| formula | space group | case | experiment | functional | remark | result |
|---|---|---|---|---|---|---|
| In2GaAlS6 | R3 | - | - | PBEsol | doubtful: the result may have an error that comes from the set-up or the analysis | mean distance from the S site to its first shell of neighbours 2.480 Å |
| Hf2CoNiSi2 | R3m | uniaxial strain ∥ [0001]: +1% | - | PET-OMat-S (machine-learned potential) | - | volume 16.1 Å³ per atom |
| Co3Ge2 | P-6m2 | uniaxial strain ∥ [0001]: +1.5% | - | PBE | - | density of states within about 0.2 eV of the Fermi level 0.895 states/eV per atom; spin polarisation near the Fermi level -30.38 %; largest spin moment on one atom 0.838 μB |
| Sn2Ge3S2Te3 | Cm | -2.4% [010] uniaxial strain, lateral dimensions fixed | - | PBE0@PBE | - | calculated smallest direct gap 1.332 eV |
| Sr2HfGeO6 | Fm-3m | - | - | B3LYP | - | calculated band gap 6.83 eV |
| zinc-blende InP | F-43m | uniaxial strain ∥ [110]: +1.5% | unstrained InP (cubic (-43m), F-43m): band gap 1.35 eV | GW (G0W0 from LDA) | - | calculated smallest direct gap 1.066 eV |
| MoVTe4 | P-6m2 | - | - | rev-vdW-DF2 | - | volume 25.2 Å³ per atom |
| HfReS2Se2 | P-6m2 | lattice parameters set to MoReS2Se2 values | - | PBE | - | net moment 0.04 μB per atom |